DFT results

glassy 54.5SiO₂·25.4Al₂O₃·20.1SrO by HSE06 (remark: a learned potential made the glass) => computed E_gap (incl. tail states) 5.50 eV